Within rVV10, sulfur-site silicon (Si_S) in 2H-tantalum disulfide (1 out of 16) is found to have a density of states within about 0.4 eV of the Fermi level of 0.642 states/eV per atom.
Neutral zirconium on the copper site (Zr_Cu) in trigonal Al3Cu2PdZr3 (space group P31m, no. 157) (27-atom supercell) was studied in LDA, where its density of states within about 0.4 eV of the Fermi level equals 0.638 states/eV per atom.
A neutral vacant tellurium site (Va_Te) (site 2 of 3) in monoclinic ordered In0.8Ga0.2Te0.6Se0.4 (space group Cm, no. 8) (30-atom supercell) was studied in mBEEF, where its density of states within about 0.4 eV of the Fermi level equals 0.334 states/eV per atom.
tetragonal Sn2AlTi5 (space group I4/mcm, no. 140) was studied in PBEsol, where its density of states within about 0.4 eV of the Fermi level equals 1.138 states/eV per atom.